Simulation summary

Ge3Se4 (C2/m)
functional: r2SCAN
states at the Fermi level: 0.33 per eV per atom

cubic HfNiCu4 (F-43m)
functional: r2SCAN
absorption of a small sphere in water (400 to 700 nm): 14 μm²/μm³
absorption of a small sphere in water (700 to 1350 nm): 5.8 μm²/μm³

OsC4O4Cl2 (P42/mnm)
functional: r2SCAN+rVV10
calculated least direct gap: 2.80 eV
calculated band gap with spin-orbit coupling: 2.63 eV

Y6BTe5 (C2/m)
functional: r2SCAN+rVV10
permittivity at 633 nm (ε1): 4.6
permittivity at 633 nm (ε2): 6.5

monoclinic Cd(NH3)2Cl2 (C2/m)
functional: r2SCAN+rVV10
mean Bader charge (Cd): 1.22 e
mean Bader charge (N): -1.16 e
mean Bader charge (H): 0.43 e
mean Bader charge (Cl): -0.72 e

cubic La5Mg2Ru3 (I213)
functional: r2SCAN
remark: metallic, and in good metals electrons carry most of the heat
transverse sound speed: 1.37 km/s
mean sound speed: 1.55 km/s
Debye temperature: 157 K
minimum lattice thermal conductivity: 0.39 W/(m K)

rhombohedral Zn3InAlO6 (R3m)
functional: r2SCAN
electron mass (in the ab plane): 0.27 m_e
electron mass (along c): 0.33 m_e

monoclinic Fe2Ir (C2/m)
functional: r2SCAN
elastic constant (C11): 313 GPa
elastic constant (C12): 182 GPa
elastic constant (C13): 178 GPa
elastic constant (C22): 311 GPa
elastic constant (C23): 178 GPa
elastic constant (C33): 330 GPa